amorphous form of InGaZnO4, Ga atom (bonded to 4 O; 3.10 Å from the defect) at an O vacancy (charge +2; the missing O was bonded to 1 In, 1 Ga and 1 Zn; nearest metals Zn at 2.0 Å, Ga at 2.3 Å, In at 2.5 Å, Ga at 3.1 Å and Ga at 3.3 Å) / HSE06 on r2SCAN geometries (remark: such values missed their lab check; a learned potential made the glass; the sign means little, as η is near 1) / gallium-71 quadrupolar coupling C_Q: 14.9 MHz